{"compound": "gas-phase reaction Ti(NMe2)3(OMe) → Ti(NMe2)3 + OMe", "method": "a collision-limit estimate on ωB97M-V//PBE0-D3(BJ)", "remark": "not checked against measurements; unsure, as CCSD(T) disagrees", "log10 of an upper bound on the high-pressure rate constant in s⁻¹ at 200 °C": -28.2, "log10 of an upper bound on the high-pressure rate constant in s⁻¹ at 300 °C": -20.1, "log10 of an upper bound on the high-pressure rate constant in s⁻¹ at 400 °C": -14.4}
{"compound": "amorphous SiO_x (x = 1.5) in a supercell of composition Si44O66", "system": "reaction Si-O + H2O → Si-OH + H-O of one molecule with one Si-O bond, at one 1.65 Å bond picked for a low transition state, with the attacked Si bonded to 3 O and 1 Si, and the leaving O to 2 Si at an angle of 121° to the bond, at the transition state", "method": "r2SCAN+rVV10", "remark": "the glass is a bond-switching model; the highest of 2 saddles", "net charge on the attacked Si by Bader partitioning [e]": 2.84, "Bader charge q(O) of the leaving atom [e]": -1.56, "Bader charge q of the O from the incoming molecule [e]": -1.38, "partial charge (Bader) on the transferred H [e]": 0.67}
{"compound": "CsCl-type ZnLa", "system": "r²SCAN geometry", "method": "LAK + Boltzmann transport with a constant relaxation time", "remark": "the same calculation in r2SCAN missed its lab check on Hall coefficients for a constant mean free path; the lattice has imaginary phonons at 295 K in one or more functionals", "ordinary Hall coefficient for ωcτ ≪ 1 at 295 K (RH < 0 for electrons) [×10⁻¹⁰ m³/C]": -2.63}
{"compound": "an N dangling bond (backed by two Si) near the interface of nitrided SiO2 on Si0.75Ge0.25(110) strained to Si", "system": "0.3 Å into the amorphous SiO2 from interface 2, total charge +1, reaction: N-H + H in a bond of the channel → bare N + H2", "method": "r2SCAN + transition-state theory with a kT/h prefactor", "remark": "one path at one site in one model; a route with other bond changes is lower; not checked against measurements", "log10 of the zero-point-energy-corrected forward reaction frequency in Hz (s⁻¹) at 125 °C": -14.0, "log10 of the zero-point-energy-corrected forward reaction frequency in Hz (s⁻¹) at 400 °C": -2.8, "log10(k_rev/s⁻¹) with zero-point energy correction at 125 °C": -10.0, "log10(k_rev/s⁻¹) with zero-point energy correction at 400 °C": -0.4}
{"compound": "β-Si3N4 (0001) facet functionalized with NH2 at 6.0/nm² and NH at 6.0/nm²", "system": "F atom (bonded to W; one of 6 alike) of intact adsorbed WF6, at a coverage of 0.67/nm²", "method": "r2SCAN ΔSCF on r2SCAN+rVV10 geometries", "remark": "not checked against measurements", "F 1s binding-energy shift excluding final-state relaxation, relative to F bound to W in gaseous WF6 [eV]": -2.55}
{"compound": "titanium–nickel neutral-atom pair in isolation", "system": "lowest-lying state found, central collision (b = 0), energy in the centre-of-mass frame", "method": "scalar-relativistic r2SCAN", "remark": "not checked against measurements", "internuclear separation at closest approach for E = 300 eV [Å]": 0.699, "internuclear separation at closest approach for E = 1000 eV [Å]": 0.512, "internuclear separation at closest approach for E = 3000 eV [Å]": 0.3492}
{"compound": "gaseous GaMe2(SH)", "system": "name: dimethyl(sulfanyl)gallium", "method": "binary-encounter-Bethe (BEB) theory on Hartree-Fock orbitals with an ωB97M-V threshold", "remark": "not checked against measurements", "total electron-impact ionization cross section at 10 eV [Å²]": 0.0850, "total electron-impact ionization cross section at 12 eV [Å²]": 0.775, "total electron-impact ionization cross section at 15 eV [Å²]": 2.08, "total electron-impact ionization cross section at 20 eV [Å²]": 5.22, "total electron-impact ionization cross section at 30 eV [Å²]": 9.21, "total electron-impact ionization cross section at 50 eV [Å²]": 12.3}
{"compound": "In on Hf's site near the interface of amorphous HfO2 on amorphous InGaZn4O7", "system": "0.7 Å into the amorphous HfO2 from interface 1, at a site bonded to 5 O", "method": "DFT-HSE06", "remark": "one site in one model; this method missed its lab check", "(+1/-1) charge transition level above the VBM of amorphous InGaZn4O7 [eV]": 1.54, "(+1/-1) charge transition level below the CBM of amorphous InGaZn4O7 [eV]": 0.94, "(+1/-1) charge transition level above the VBM of amorphous HfO2 [eV]": 1.26, "(+1/-1) charge transition level below the CBM of amorphous HfO2 [eV]": 4.29}